Formula, Symmetry, System, Method, Remark, Result
rhombohedral SnAl2I6, No. 146, -, PBEsol+D3(BJ), doubtful: it includes the strain energy of another functional's geometry, E_f -0.90 eV atom⁻¹
rhombohedral Ga5N2As3, No. 160, in the unit cell of Ga5N2P3, DFT-PBEsol, -, mean density of states in a window of roughly ±0.2 eV centred on E_F 0.064 states/eV per atom
trigonal Pb2Sn3Si3, No. 156, -, MACE-MPA-0 (machine-learned potential), -, Voigt–Reuss–Hill shear modulus 17.37 GPa; VRH-averaged elastic modulus E 46.48 GPa; elastic stiffness c11 72.59 GPa; elastic stiffness c12 38.72 GPa; elastic stiffness c13 32.50 GPa; elastic stiffness c33 78.42 GPa
Y3NiLiCuAl3, P-62c, +2.4% biaxial strain in the (0001) plane, DFT-HSE06, -, calculated VBM–CBM gap 0.00 eV
VCo6Ge, P4/mmm, -, DFT (LDA), -, mean density of states in a window of roughly ±0.2 eV centred on E_F 1.387 states/eV per atom; spin polarisation near the Fermi level -21.92 %; max. atomic spin moment m_s 1.268 Bohr magnetons
orthorhombic Bi2Sr2S7, No. 74, P = 2 GPa, DFT-PBEsol, -, volume 25.0 Å3/atom
D019 GaFe3, -, (0001) plane strained biaxially by -2%, CHGNet 0.3.0 (machine-learned potential), -, E_strain 5.739 meV per atom; mean in-plane stress (negative in compression) -3.942 GPa
Fe2CoAl2Ga2, Fmmm, -3% biaxial strain in the (001) plane, DFT-PBEsol, -, calculated VBM–CBM gap 0.00 eV
monoclinic AuCoBa4, No. 12, -, DFT-r2SCAN, -, E_f -0.01 eV atom⁻¹
cubic PbSiCl6, No. 225, -, PET-MAD-S 1.6 (machine-learned potential), -, Voigt–Reuss–Hill shear modulus 9.24 GPa; VRH-averaged elastic modulus E 25.32 GPa; elastic stiffness c11 74.85 GPa; elastic stiffness c12 11.09 GPa; elastic stiffness c44 2.63 GPa; polycrystalline Poisson's ratio ν (Hill average) 0.369
tetragonal Al4CuPt5, No. 123, -, DFT-r2SCAN, -, mean density of states in a window of roughly ±0.2 eV centred on E_F 0.235 states/eV per atom
2H-niobium diselenide, No. 194, under uniaxial strain of +1.5% in the [1-100] direction, MS-B86bl, -, mean density of states in a window of roughly ±0.2 eV centred on E_F 0.921 states/eV per atom